{"formula": "Zr2WRu3Si3", "sg": "Amm2, orthorhombic", "xc": "PBEsol", "volume per atom [Å^3/atom]": 15.0}
{"formula": "Hg2PbTe3", "sg": "Cmc21", "xc": "PBEsol", "volume per atom [Å^3/atom]": 37.9}